Calculated properties

formula  space group  measured  theory  result
IrSn3  Cmce  -  DFT (r2SCAN)  shear modulus of elasticity 56.8 GPa; E-modulus 143 GPa
Al2 Mg1 O6 Sn1  #146  -  DFT (r2SCAN)  magnetization M 0.00 μB/atom
C2 N2 Si3 Zn1  #31  -  r2SCANh  atomic volume 10.2 A^3/atom
CaMgPO3N  Pnma  -  PBEsol, at the ground state's structure  estimated energy separation from the Ce³⁺ 5d state to the conduction band minimum 0.94 eV
Al1 Sc2 Se4 Si1  #164  -  hybrid DFT (HSE06)  magnetization M 0.00 μB/atom
In4B9N13  P-6m2  -  DFT (r2SCAN)  ρ 4.04 g/cm3; decomposition energy ΔEd (compound minus competing phases) 78 meV per atom; cohesive energy (E_coh) 5.81 eV per atom
C1 Si1  #26  C1 Si1 (phase not stated): bulk modulus = 213.1 GPa (ceramic, hot-pressed, sample density 3.177 g/cm3, ultrasonic)  DFT (r2SCAN)  bulk modulus B0 223 GPa
LiZr6BCl12  R-3  -  r2SCAN+rVV10  magnetization M 0.00 μB/atom